We ran DFT-PBEsol on Hg3CdMg2O6 [No. 12] and found that its crystal density is 8.356 g/cc, its mean nearest-neighbor separation is 2.022 angstrom, its unit-cell edge length a is 5.704 angstrom, its lattice parameter b is 9.885 angstrom, its unit cell dimension c is 6.343 angstrom and its conventional-cell β is 107.4 °.